Computed values

MoW (P4/nmm, No. 129), 2 + 2 superlattice | r²SCAN | density of electronic states g(E) within roughly 0.4 eV on either side of the Fermi level 0.530 states/eV per atom | Hill shear modulus 142.2 GPa | Young's modulus (Voigt–Reuss–Hill average) 367.8 GPa | Voigt-Reuss-Hill Poisson ratio ν$_{VRH}$ 0.293 | polycrystalline P-wave velocity 5.744 km/s | transverse elastic wave velocity in the polycrystal 3.107 km/s
HfNbCr$_{4}$ (F$\bar{4}$3m, No. 216) | WC | density of electronic states g(E) within roughly 0.4 eV on either side of the Fermi level 0.795 states/eV per atom
B2 PtAl | LDA | density of electronic states g(E) within roughly 0.4 eV on either side of the Fermi level 0.346 states/eV per atom
HfTiWAl2Ga (P2/m), 2 + 2 superlattice | LDA | density of electronic states g(E) within roughly 0.4 eV on either side of the Fermi level 0.684 states/eV per atom
NiGe$_{2}$ (Fm$\bar{3}$m, No. 225) | LDA | density of electronic states g(E) within roughly 0.4 eV on either side of the Fermi level 0.358 states/eV per atom
BaCuAs (Cmcm) | optB86b-vdW | density of electronic states g(E) within roughly 0.4 eV on either side of the Fermi level 0.088 states/eV per atom
BaCo3Pb2 (P6/mmm) | LDA | density of electronic states g(E) within roughly 0.4 eV on either side of the Fermi level 1.456 states/eV per atom
Hf2MnNi2 (Immm) | N12 (remark: doubtful: it relaxed to a cell whose proportions differ from the given one's by over 8%) | density of electronic states g(E) within roughly 0.4 eV on either side of the Fermi level 1.086 states/eV per atom | spin polarisation of the electronic states near the Fermi level -8.47 % | maximum local spin moment 1.939 μ_B
TaIrRhZn (I$\bar{4}$m2, No. 119) | SCAN | density of electronic states g(E) within roughly 0.4 eV on either side of the Fermi level 0.279 states/eV per atom
CuPtAl$_{3}$ (P2/m, No. 10), 1 + 1 superlattice | r2SCAN+SOC | density of electronic states g(E) within roughly 0.4 eV on either side of the Fermi level 0.192 states/eV per atom
AuMnS$_{2}$ (P2/c, No. 13) | optPBE-vdW | density of electronic states g(E) within roughly 0.4 eV on either side of the Fermi level 0.445 states/eV per atom | spin polarisation of the electronic states near the Fermi level -65.86 % | maximum local spin moment 1.976 μ_B
Mo$_{2}$NiPt (P2/m, No. 10), 2 + 2 superlattice | r²SCAN | density of electronic states g(E) within roughly 0.4 eV on either side of the Fermi level 0.724 states/eV per atom
MgHfZrPd (P4mm, No. 99) | r²SCAN | density of electronic states g(E) within roughly 0.4 eV on either side of the Fermi level 0.540 states/eV per atom
C15 LaOs$_{2}$ | v2-sregTM | density of electronic states g(E) within roughly 0.4 eV on either side of the Fermi level 1.186 states/eV per atom
Sc2B (Fd-3m) | MGGAC | density of electronic states g(E) within roughly 0.4 eV on either side of the Fermi level 0.887 states/eV per atom
TaTeSe3 (Ama2) | HSE06 | density of electronic states g(E) within roughly 0.4 eV on either side of the Fermi level 0.230 states/eV per atom